Calculated properties

- monoclinic HfO2, substitutional Os impurity at the Hf site, charge 0, spin 1, about C1 symmetry, nucleus: O with 3 Hf at 2.07 to 2.13 Å, 2.71 Å from the atom with the most spin: r²SCAN on HSE06 geometries nuclear quadrupole coupling constant of ¹⁷O 1.41 MHz, net unpaired spin inside the atomic Voronoi polyhedron 0.051 electrons
- individual Bi atom on the (0001) surface of Ti: r²SCAN+rVV10 (remark: this method missed its lab check on metal adatoms) E_ad, free-atom reference (negative for exothermic adsorption) -4.084 eV
- rutile (TiO2), substitutional Mn impurity at the Ti site, charge -1, spin 2, about D2h symmetry, nucleus: Mn with 6 O at 1.94 to 2.09 Å, part of the defect and with the most spin: DD-PBE0 on HSE06 geometries (remark: transition-metal guests' couplings missed their lab check; the orbital term is left out, and may be large) isotropic hyperfine constant a of ⁵⁵Mn -122 MHz, dipolar part T of the ⁵⁵Mn hyperfine interaction (A∥ = a_iso + 2T) 29.3 MHz
- a-Si3N4 with 4.3 NH2/nm² and 4.3 NH/nm², etch step (*N)2Si(OH)2 + H2O(g) + H2O(g) → (*N)Si(OH)3 + *NH + H2O(g) (H2O breaking the Si-N back bond, with a second H2O as the proton's relay; once the site has reacted with 1 H2O), cleavage of the 1.74 Å bond of the Si initially coordinated by O at 1.65 and 1.66 Å and N at 1.74 and 1.74 Å, cell area 1.16 nm²: HSE06-D3(BJ)//r²SCAN+rVV10 (remark: r2SCAN+rVV10 missed its lab check on barriers; its edge-sharing tetrahedra may be unusually reactive; one patch of a glass that a learned potential made; one site of one small amorphous model; the surface is metastable, as it has a lower form) E(TS) − E(adsorbed reactants) 1.49 eV, transition state energy E_TS referenced to the free reactants 0.35 eV, E_a,rev (from adsorbed products) 0.91 eV
- ligand redistribution HfI4(g) + TiCl4(g) → HfClI3(g) + TiCl3I(g): transition-state theory with Eckart tunneling on PW6B95-D3(BJ)//ωB97X-D3(BJ) (remark: not checked against measurements; a lower saddle may exist; overstated, as the saddle lies below the reactants) log10 of the high-pressure-limit rate constant (cm³ molecule⁻¹ s⁻¹) at 100 °C -12.9, log10 of the high-pressure-limit rate constant (cm³ molecule⁻¹ s⁻¹) at 200 °C -13.3, log10 of the high-pressure-limit rate constant (cm³ molecule⁻¹ s⁻¹) at 300 °C -13.6, log10 of the high-pressure-limit rate constant (cm³ molecule⁻¹ s⁻¹) at 400 °C -13.8
- amorphous In-Ga-Zn-O (In:Ga:Zn = 1:2:1), 11 O atoms (those within 4 Å of the defect) at an O vacancy holding one H (charge +1; as H on metal; the missing O was bonded to 1 In and 2 Ga; nearest metals Ga at 1.6 Å, Ga at 2.8 Å, In at 2.8 Å, In at 2.9 Å and Zn at 3.2 Å): r2SCAN meta-GGA (remark: not checked against measurements; a learned potential made the glass; without the cell's charged background, about 0.2 eV higher per unit of positive charge) average initial-state O 1s core-level binding energy shift relative to the same atoms in the defect-free structure 0.06 eV
- cubic rocksalt (B1) GaN with beryllium and germanium substituting 12.5% and 12.5% of the cations, respectively, stress-free, Ga36Be6Ge6N48 SQS supercell, one configuration: HSE06 on r²SCAN+rVV10 geometries (remark: not checked against measurements) valence-band-edge shift from the wurtzite phase, referenced to the anions -0.26 eV, E_CBM − E_CBM(wurtzite), aligned at the anions -0.96 eV
- Si vacancy defect near the (001) Si/Si3N4 interface, Si region, 2.5 Å from interface no. 1, 4 Si in the site's first coordination shell, ε_F at the Si valence band top, atoms exchanged with elemental Si: HSE06 hybrid DFT (remark: one site in one model; includes a wider rearrangement of the stack; its rebonding leaves an atom further out short of a bond; not converged with the cell's size; not checked against measurements) formation energy of the defect with charge q = 0 3.06 eV, formation energy of the defect with charge q = -2 4.72 eV